Calculations on N7Ti9 (space group #2) with r2SCAN yield a volumetric mass density of 5.17 g/cm^3, a formation energy ΔEcp relative to the most competing phases of 13 meV per atom, an atomization energy per atom of 6.52 eV/atom and a DOS at the Fermi level of 0.46 per eV per atom.
Calculations on Bi3S4SbSe3Te (space group #8) with vdW-DF-cx yield a volumetric mass density of 6.50 g/cm^3 and a formation energy ΔEcp relative to the most competing phases of 52 meV per atom.
Calculations on Ac2C2N (space group P4/nmm) with r²SCAN+rVV10 yield a volumetric mass density of 8.22 g/cm^3, a formation energy ΔEcp relative to the most competing phases of 89 meV per atom, an atomization energy per atom of 6.19 eV/atom and a DOS at the Fermi level of 0.22 per eV per atom.
Calculations on BO6Tm3 (space group #36) with r2SCAN yield a volumetric mass density of 8.83 g/cm^3 and a formation energy ΔEcp relative to the most competing phases of 68 meV per atom.
With r2SCAN, we obtain for HgO40Si8Sr23 (space group #3) a volumetric mass density of 4.90 g/cm^3, a formation energy ΔEcp relative to the most competing phases of 21 meV per atom and an atomization energy per atom of 5.82 eV/atom.
Calculations on Cm3TaO7 (space group #63) with r²SCAN+rVV10 yield a volumetric mass density of 11.05 g/cm^3, a formation energy ΔEcp relative to the most competing phases of 6 meV per atom and an atomization energy per atom of 7.23 eV/atom.
Calculations on As4B4S7 (space group #2) with r²SCAN+D4 yield a volumetric mass density of 3.11 g/cm^3 and a formation energy ΔEcp relative to the most competing phases of 44 meV per atom.
Calculations on MoTaW (space group #129) with r2SCAN yield a volumetric mass density of 15.57 g/cm^3, a formation energy ΔEcp relative to the most competing phases of 12 meV per atom, an atomization energy per atom of 7.32 eV/atom and a DOS at the Fermi level of 0.36 per eV per atom.
Calculations on AlSbO4 (space group P21212) with r²SCAN+rVV10 yield a volumetric mass density of 5.89 g/cm^3 and an atomization energy per atom of 5.34 eV/atom.
Calculations on LiSc3Zn4 (space group #229) with r2SCAN yield a volumetric mass density of 4.69 g/cm^3, a formation energy ΔEcp relative to the most competing phases of 15 meV per atom, an atomization energy per atom of 2.79 eV/atom and a DOS at the Fermi level of 0.36 per eV per atom.
Calculations on Ag2Se3Si (space group #36) with r²SCAN+rVV10 yield a volumetric mass density of 5.50 g/cm^3, a formation energy ΔEcp relative to the most competing phases of 40 meV per atom and an atomization energy per atom of 3.50 eV/atom.
With r²SCAN+rVV10, we obtain for Ag2CsO4V (space group #121) a volumetric mass density of 5.89 g/cm^3, a formation energy ΔEcp relative to the most competing phases of 33 meV per atom and an atomization energy per atom of 4.56 eV/atom.
With r2SCAN, we obtain for AlAs4Ga2Tl (space group #82) a volumetric mass density of 5.69 g/cm^3, a formation energy ΔEcp relative to the most competing phases of 41 meV per atom and an atomization energy per atom of 3.21 eV/atom.
With r²SCAN+rVV10, we obtain for Ba7O15Ti4 (space group #139) a volumetric mass density of 6.08 g/cm^3, a formation energy ΔEcp relative to the most competing phases of 29 meV per atom and an atomization energy per atom of 6.35 eV/atom.
With r²SCAN+U, we obtain for CdFe16Ge7O32 (space group #8) a volumetric mass density of 5.52 g/cm^3 and a formation energy ΔEcp relative to the most competing phases of 19 meV per atom.
Calculations on Ag5Fe4Ga3Se12 (space group #5) with r2SCAN yield a volumetric mass density of 5.49 g/cm^3, a formation energy ΔEcp relative to the most competing phases of 35 meV per atom and an atomization energy per atom of 3.41 eV/atom.